Q: What does rev-vdW-DF2 give for Sc$_9$Hf$_2$Zr (No. 71) ([010] axis strained uniaxially by -0.75%)?
A: The average DOS within approximately ±0.4 eV of the Fermi level is 1.575 states/eV per atom.

Task: estimate the r²SCAN+SOC result for Ga$_3$AlP$_2$Sb$_2$ (No. 156).
Answer: average DOS within approximately ±0.2 eV of the Fermi level 0.023 states/eV per atom

Task: estimate the HISS+SOC result for Ga$_3$Al$_3$As$_4$Sb$_2$ (No. 8).
Answer: harmonic mean of the directional hole effective masses 0.208 m_e

Task: estimate the PBEsol result for NaK$_2$AlF$_6$ (No. 225).
Answer: ε$_s$ 7

Q: What does r2SCAN give for Al$_2$B$_3$N$_5$ (No. 44)?
A: The softest optical mode frequency at q = 0 (negative if unstable) is 258.7 1/cm, the lattice thermal conductivity (κ$_{xx}$ + κ$_{yy}$ + κ$_{zz}$)/3 at 300 K is 96.18 W/(m·K) and the orientation-averaged phonon thermal conductivity at 300 K for isotopically pure material is 99.95 W/(m·K).

Task: estimate the r2SCAN result for Ca$_4$GeS$_5$ (No. 79).
Answer: softest optical mode frequency at q = 0 (negative if unstable) 48.08 1/cm

Q: What does PBEsol give for α-Sr$_2$VO$_4$ (+1.6% biaxial strain parallel to (100))?
A: The average DOS within approximately ±0.2 eV of the Fermi level is 0.324 states/eV per atom, the spin polarisation in the vicinity of the Fermi level is 82.83 %, the largest on-site spin moment is 0.633 Bohr magnetons, the strain energy per atom is 5.760 meV/atom and the average in-plane stress (σ$_{xx}$ + σ$_{yy}$)/2 (tensile > 0) is 4.371 GPa.

Task: estimate the PBEsol result for YPt$_2$NiB (No. 123).
Answer: average volume per atom 15 Å3/atom

Task: estimate the PBEsol result for LaTaN2O (Fmm2).
Answer: average volume per atom 13 Å3/atom

Q: What does RPA@r²SCAN give for WMoNi2 (Pm)?
A: The heat of formation is 0.0 eV per atom.

Task: estimate the PET-MAD-S 1.6 (machine-learned potential) result for β-NiAl (uniaxially strained by +2% along [110], zero transverse strain).
Answer: softest optical mode frequency at q = 0 (negative if unstable) 279.1 1/cm

Q: What does r2SCAN give for Ba2LaTaO6 (C2/m) (-2% biaxial strain in the (001) plane)?
A: The longest O–X distance (X = first-shell neighbor) is 2.001 Å and the ε$_⊥$ (normal to the (001) plane) is 2.070 %.

Task: estimate the r²SCAN+rVV10 result for Ga$_4$BSb$_5$ (No. 44).
Answer: heat of formation 0.0 eV per atom

Task: estimate the PBEsol result for Cd$_2$MnS$_3$ (No. 186) (remark: not the ground state).
Answer: softest optical mode frequency at q = 0 (negative if unstable) 25.33 1/cm

Task: estimate the LDA result for Sc$_3$Ru$_2$Ni (No. 123).
Answer: theoretical energy band gap 0.0 eV

Task: estimate the LDA result for KClF$_6$ (No. 148).
Answer: harmonic mean of the directional hole effective masses 3.815 m_e